An added N atom (bonded to 1 N at 1.35 Å, 1 Al at 1.88 Å and 2 Ti at 1.96 to 2.05 Å; 1.0 Å outside the electrode's outer plane) at interstitial N (1.0 Å outside the electrode's outer plane) in a stack of amorphous Al2O3 film with TiN(001) top and bottom electrodes and 5.2 × 10¹⁴ cm⁻² of extra oxygen was studied in LAK ΔSCF on r2SCAN geometries (remark: atoms' shifts narrowly missed their lab check; one small model of the interface; the stack has a lower, rebuilt form; includes a wider rearrangement of the stack; atoms move off their sites), where its core-level N 1s binding energy (from the Fermi level, calibrated to one measured line) equals 397.45 eV and its core-level N 1s binding-energy shift (relative to the mean line inside the electrode without the defect) equals 0.21 eV.

A surface N atom (bonded to H, N and Si; donating an H bond to N; 1.6 Å below the adsorbate-free surface's top heavy atom) beside reacted F2 (split into 2 × F (on Si)) on NH2/NH-terminated a-Si3N4 (4.3 NH2 nm⁻², 4.3 NH nm⁻²) (surface coverage 0.86 nm⁻²) was studied in HSE06 ΔSCF on r2SCAN+rVV10 geometries (remark: its lab check passed, but had no case like this; one small patch, and a learned potential made the glass; the surface is metastable, as it has a lower form; other products may be lower), where its core-level N 1s binding energy (from the vacuum level of the adsorbate-free surface, calibrated to one measured line) equals 402.32 eV and its core-level N 1s binding-energy shift (relative to the substrate's own line) equals 1.25 eV.

Within HSE06 ΔSCF on r2SCAN+rVV10 geometries, an N atom (in C2H6N; bonded to 2 C, and to Si of the surface) of the adsorbed product of the step HfCp(NMe2)3 → Hf(C5H5)(NMe2)2* + NMe2* on bare Si(100) p(2×2) surface with tilted dimers (surface coverage 0.85 nm⁻²) (remark: its lab check passed, but had no case like this; the product may have lower forms) is found to have a core-level N 1s binding energy (from the vacuum level of the adsorbate-free surface, calibrated to one measured line) of 403.12 eV.

Within r2SCAN ΔSCF on r2SCAN+rVV10 geometries, an N atom (bonded to 2 C and Si; one of 2 alike) of gaseous bis(dimethylamino)silane (SiH2(NMe2)2) (in the isolated-molecule limit) is found to have a core-level N 1s binding energy (from the vacuum level, calibrated to one measured line) of 403.99 eV, a core-level N 1s binding-energy shift (relative to N bonded to 3 H in gaseous NH3) of -1.53 eV, an initial-state part of the N 1s shift (relative to N bonded to 3 H in gaseous NH3) of 0.11 eV and a final-state (screening) part of the N 1s shift (relative to N bonded to 3 H in gaseous NH3) of -1.64 eV.

Within HSE06 ΔSCF on r2SCAN+rVV10 geometries, an N atom (in C4H12NSi; bonded to 2 C and Si; accepting an H bond from O) of the adsorbed product of the step O-H* + SiH2(NEt2)2 → O-SiH2(NEt2)* + HNEt2 on amorphous SiO2 with 4.1 OH groups/nm² (surface coverage 0.69 nm⁻²) (remark: its lab check passed, but had no case like this; one small patch, and a learned potential made the glass; the surface is metastable, as it has a lower form; the product may have lower forms) is found to have a core-level N 1s binding energy (from the vacuum level of the adsorbate-free surface, calibrated to one measured line) of 404.42 eV.

An N atom (in NH; bonded to H, and to 3 Ru of the surface) of the adsorbed product of the step NH2* → NH* + H* (earlier: NH2 is adsorbed alone) on pristine Ru(0001) (surface coverage 0.99 nm⁻²) was studied in r2SCAN ΔSCF on r2SCAN+rVV10 geometries (remark: the product may have lower forms), where its core-level N 1s binding energy (from the Fermi level, calibrated to one measured line) equals 397.60 eV.

An N atom (bonded to 5 Ti at 1.98 to 2.42 Å; 0.3 Å into the electrode from the electrode's outer plane) in a stack of m-HfO2(010) with TiN(001) top and bottom electrodes and 7.5 additional O atoms per nm² was studied in r2SCAN ΔSCF (remark: atoms' shifts narrowly missed their lab check; one small model of the interface), where its core-level N 1s binding energy (from the Fermi level, calibrated to one measured line) equals 396.14 eV and its core-level N 1s binding-energy shift (relative to the mean line inside the electrode) equals -0.93 eV.

Within PBEsol ΔSCF on r2SCAN+rVV10 geometries, an N atom (bonded to 3 C) of gaseous ethyldimethylamine (NEtMe2) (in the isolated-molecule limit) is found to have a core-level N 1s binding energy (from the vacuum level, calibrated to one measured line) of 404.72 eV and a core-level N 1s binding-energy shift (relative to N bonded to 3 H in gaseous NH3) of -0.80 eV.

Within RPBE ΔSCF on r2SCAN+rVV10 geometries, an N atom (bonded to C and Nb) of gaseous (tert-butylimido)tris(diethylamido)niobium (Nb(NtBu)(NEt2)3) (in the isolated-molecule limit) (remark: its lab check passed, but lacked some of these elements) is found to have a core-level N 1s binding energy (from the vacuum level, calibrated to one measured line) of 401.54 eV and a core-level N 1s binding-energy shift (relative to N bonded to 3 H in gaseous NH3) of -3.98 eV.

An N atom (in H9NSi3; bonded to 3 Si, and to Mg of the surface) of reacted trisilylamine (rearranged) on clean (100)-oriented MgO surface (surface coverage 0.71 nm⁻²) was studied in PBEsol ΔSCF on r2SCAN+rVV10 geometries (remark: its lab check passed, but had no case like this; other products may be lower), where its core-level N 1s binding energy (from the vacuum level of the adsorbate-free surface, calibrated to one measured line) equals 401.52 eV.

A surface N atom (bonded to 2 H and Al, and to Al of the adsorbate; donating 2 H bonds to N; level with the adsorbate-free surface's top heavy atom; one of 2 alike) beside the adsorbed product of the step N-H* + AlBr3 → N-AlBr2* + HBr on AlN(10-10), with one NH2 on each top Al and one H on each top N (coverage 1.08 per nm²) was studied in HSE06 ΔSCF on r2SCAN+rVV10 geometries (remark: its lab check passed, but had no case like this; the product may have lower forms), where its core-level N 1s binding energy (from the vacuum level of the adsorbate-free surface, calibrated to one measured line) equals 402.39 eV and its core-level N 1s binding-energy shift (relative to the substrate's own line) equals 1.45 eV.

Within RPBE ΔSCF on r2SCAN+rVV10 geometries, bare θ-TaN(0001), ending in Ta (remark: its lab check passed, but had no case like this) is found to have a core-level N 1s binding energy (interior line, in the bulk, from the Fermi level, calibrated to one measured line) of 398.02 eV.

Within PBEsol ΔSCF on r2SCAN+rVV10 geometries, an N atom (in C6H18N3Si; bonded to 2 C and Si; N-C 1.47 to 1.48 Å, N-Si 1.79 Å) of reacted SiH(NMe2)3 (split into C6H18N3Si (on Si) and H (on Ni)) on bare (010) surface of NiSi (space group Pnma, b < a and b < c) (surface coverage 0.89 nm⁻²) (remark: its lab check passed, but had no case like this; the thin slab distorts; the surface is metastable, as it has a lower form; other products may be lower) is found to have a core-level N 1s binding energy (from the Fermi level, calibrated to one measured line) of 399.50 eV.

Within RPBE ΔSCF on r2SCAN+rVV10 geometries, an N atom (bonded to H, N and C) of intact adsorbed benzotriazole on clean (110)-oriented NiAl surface (surface coverage 1.08 nm⁻²) (remark: its lab check passed, but had no case like this) is found to have a core-level N 1s binding energy (from the Fermi level, calibrated to one measured line) of 401.00 eV.

An N atom (in C9H24HfN3; bonded to 2 C and Hf; one of 3 alike) of the adsorbed product of the step Ge-H* + Hf(NEtMe)4 → Ge-Hf(NEtMe)3* + HNEtMe on dimerized Ge(100) (2×1) with a monolayer of H, one on each dimer atom (surface coverage 0.78 nm⁻²) was studied in HSE06 ΔSCF on r2SCAN+rVV10 geometries (remark: its lab check passed, but had no case like this; the product may have lower forms), where its core-level N 1s binding energy (from the vacuum level of the adsorbate-free surface, calibrated to one measured line) equals 402.63 eV.

An N atom (bonded to 6 Ta at 2.20 to 2.25 Å; 4.4 Å into the electrode from the electrode's outer plane) in a stack of amorphous SiO2 film with TaN(001) top and bottom electrodes and 4.0 × 10¹⁴ cm⁻² of extra oxygen was studied in r2SCAN ΔSCF (remark: atoms' shifts narrowly missed their lab check; one small model of the interface), where its core-level N 1s binding energy (from the Fermi level, calibrated to one measured line) equals 398.06 eV and its core-level N 1s binding-energy shift (relative to the mean line inside the electrode) equals 0.02 eV.

Within RPBE ΔSCF on r2SCAN+rVV10 geometries, a surface N atom (bonded to 6 Zr; 2.3 Å below the surface's top heavy atom; one of 13 alike) of clean (100)-oriented ZrN surface (remark: its lab check passed, but had no case like this) is found to have a core-level N 1s binding energy (from the Fermi level, calibrated to one measured line) of 397.49 eV and a core-level N 1s binding-energy shift (relative to the substrate's own line) of 0.20 eV.

An N atom (bonded to 2 H and N, and to Zn of the surface; donating an H bond to O; one of 2 alike) of intact adsorbed N2H4 on bare amorphous InGaZnO4 (coverage 0.86 per nm²) was studied in r2SCAN ΔSCF on r2SCAN+rVV10 geometries (remark: its lab check passed, but had no case like this; one small patch, and a learned potential made the glass), where its core-level N 1s binding energy (from the vacuum level of the adsorbate-free surface, calibrated to one measured line) equals 407.56 eV.

An N atom (bonded to N and O) of intact adsorbed N2O on clean CoSi2(111) with the surface stacking sequence Si/Co/Si (surface coverage 0.91 nm⁻²) was studied in r2SCAN ΔSCF on r2SCAN+rVV10 geometries (remark: its lab check passed, but had no case like this; at best metastable, as a reacted form is lower), where its core-level N 1s binding energy (from the Fermi level, calibrated to one measured line) equals 399.55 eV.

An N atom (bonded to H and 2 C, and to Al of the surface) of intact adsorbed HNMe2 on amorphous Al2O3 with 7.2 F atoms/nm² (surface coverage 0.90 nm⁻²) was studied in PBEsol ΔSCF on r2SCAN+rVV10 geometries (remark: its lab check passed, but had no case like this; one small patch, and a learned potential made the glass; the surface is metastable, as it has a lower form), where its core-level N 1s binding energy (from the vacuum level of the adsorbate-free surface, calibrated to one measured line) equals 407.27 eV.

Within RPBE ΔSCF on r2SCAN+rVV10 geometries, an N atom (bonded to 2 C and Zr, and to Mo of the surface) of intact adsorbed Zr(NMe2)4 on Mo(110)-(2×1) with 0.5 ML of O in threefold hollow sites (surface coverage 0.89 nm⁻²) (remark: its lab check passed, but had no case like this; partly dissociated, with a bond stretched by over 18%) is found to have a core-level N 1s binding energy (from the Fermi level, calibrated to one measured line) of 398.20 eV.

An N atom (bonded to 2 C and Sn; one of 3 alike) of gaseous (tert-butyl)tris(dimethylamido)tin (Sn(tBu)(NMe2)3) (in the isolated-molecule limit) was studied in HSE06 ΔSCF on r2SCAN+rVV10 geometries, where its core-level N 1s binding energy (from the vacuum level, calibrated to one measured line) equals 403.23 eV and its core-level N 1s binding-energy shift (relative to N bonded to 3 H in gaseous NH3) equals -2.29 eV.

An N atom (bonded to 2 C and Zr; one of 2 alike) of intact adsorbed Zr(NMe2)4 on pristine Ir(111) (surface coverage 0.98 nm⁻²) was studied in PBEsol ΔSCF on r2SCAN+rVV10 geometries (remark: its lab check passed, but had no case like this), where its core-level N 1s binding energy (from the Fermi level, calibrated to one measured line) equals 397.56 eV.

An N atom (bonded to 2 Ta at 1.98 to 2.04 Å and 1 Hf at 2.08 Å; 1.2 Å from the defect's centre; 1.5 Å into the amorphous HfO2 from the electrode's outer plane) at an O vacancy (2.0 Å into the amorphous HfO2 from the electrode's outer plane) in a stack of amorphous HfO2 film with TaN(001) top and bottom electrodes and 4.8 × 10¹⁴ cm⁻² of extra oxygen was studied in r2SCAN ΔSCF (remark: atoms' shifts narrowly missed their lab check; one small model of the interface; the stack has a lower, rebuilt form; includes a wider rearrangement of the stack; atoms move off their sites; a lower structure may be missing), where its core-level N 1s binding energy (from the Fermi level, calibrated to one measured line) equals 396.18 eV and its core-level N 1s binding-energy shift (relative to the mean line inside the electrode without the defect) equals -1.85 eV.

An N atom (bonded to 2 C and Si) of gaseous (dimethylamino)trimethylsilane (SiMe3(NMe2)) (in the isolated-molecule limit) was studied in RPBE ΔSCF on r2SCAN+rVV10 geometries, where its core-level N 1s binding energy (from the vacuum level, calibrated to one measured line) equals 403.69 eV and its core-level N 1s binding-energy shift (relative to N bonded to 3 H in gaseous NH3) equals -1.83 eV.

An N atom (bonded to 2 C and Mo; one of 4 alike) of gaseous tetrakis(dimethylamido)molybdenum (Mo(NMe2)4) (isolated molecule) was studied in HSE06 ΔSCF on r2SCAN+rVV10 geometries (remark: its lab check passed, but lacked some of these elements), where its core-level N 1s binding energy (from the vacuum level, calibrated to one measured line) equals 403.14 eV and its core-level N 1s binding-energy shift (relative to N bonded to 3 H in gaseous NH3) equals -2.38 eV.

Within r2SCAN ΔSCF on r2SCAN+rVV10 geometries, an N atom (in C7H11HfN; bonded to 2 C and Hf, and to Hf of the surface) of the adsorbed product of the step O-H* + O-Hf(C5H5)(NMe2)2* → (O)2Hf(C5H5)(NMe2)* + HNMe2 (earlier: HfCp(NMe2)3 binds at O-H and loses NMe2 as HNMe2) on hydroxylated monoclinic HfO2(-111), with 2.3 terminal OH and 2.3 bridging OH per nm² (coverage 0.76 per nm²) (remark: its lab check passed, but had no case like this; the product may have lower forms) is found to have a core-level N 1s binding energy (from the vacuum level of the adsorbate-free surface, calibrated to one measured line) of 403.08 eV.

An N atom (bonded to 2 C and Hf; one of 3 alike) of gaseous (cyclopentadienyl)tris(dimethylamido)hafnium (HfCp(NMe2)3) (isolated molecule) was studied in PBEsol ΔSCF on r2SCAN+rVV10 geometries (remark: its lab check passed, but lacked some of these elements), where its core-level N 1s binding energy (from the vacuum level, calibrated to one measured line) equals 403.14 eV and its core-level N 1s binding-energy shift (relative to N bonded to 3 H in gaseous NH3) equals -2.38 eV.

Within RPBE ΔSCF on r2SCAN+rVV10 geometries, an N atom (in C3H8N; bonded to 2 C, and to Ti of the surface) of the adsorbed product of the step Hf(NEtMe)4 → Hf(NEtMe)3* + NEtMe* on clean (100)-oriented TiN surface (surface coverage 0.86 nm⁻²) (remark: its lab check passed, but had no case like this; the product may have lower forms; the hole is probably overscreened in this small cell) is found to have a core-level N 1s binding energy (from the Fermi level, calibrated to one measured line) of 397.93 eV and a core-level N 1s binding-energy shift (relative to the substrate's own line) of 0.71 eV.

Within PBEsol ΔSCF on r2SCAN+rVV10 geometries, an N atom (in C2H6N; bonded to 2 C, and to Si of the surface) of reacted SiMe2(NMe2)2 (split into C4H12NSi (on Ge and Si) and C2H6N (on Si)) on clean p(2×2)-reconstructed Si0.5Ge0.5(100) surface with asymmetric dimers (surface coverage 0.82 nm⁻²) (remark: its lab check passed, but had no case like this; one random arrangement of the alloy; other products may be lower) is found to have a core-level N 1s binding energy (from the vacuum level of the adsorbate-free surface, calibrated to one measured line) of 403.28 eV.

Within PBEsol ΔSCF on r2SCAN+rVV10 geometries, an N atom (bonded to N and O) of intact adsorbed N2O on clean (110)-oriented RuAl surface (surface coverage 1.00 nm⁻²) (remark: its lab check passed, but had no case like this; at best metastable, as a reacted form is lower) is found to have a core-level N 1s binding energy (from the Fermi level, calibrated to one measured line) of 399.33 eV.

An N atom (in C2H6N; bonded to 2 C, and to 2 La of the surface) of the adsorbed product of the step SiMe3(NMe2) → SiMe3* + NMe2* on bare h-La2O3(0001) (surface coverage 0.83 nm⁻²) was studied in r2SCAN ΔSCF on r2SCAN+rVV10 geometries (remark: its lab check passed, but had no case like this; the product may have lower forms; a little less sure, as it converged slowly), where its core-level N 1s binding energy (from the vacuum level of the adsorbate-free surface, calibrated to one measured line) equals 401.61 eV.